According to RPBE, Sb at the Σ5 (001) twist grain boundary in bcc Mo (area per solute atom of 0.99 nm²) (remark: the same calculation in r2SCAN missed its lab check) has a segregation energy from a substitutional site in bulk Mo (negative if bound) (most stable site) of -0.78 eV.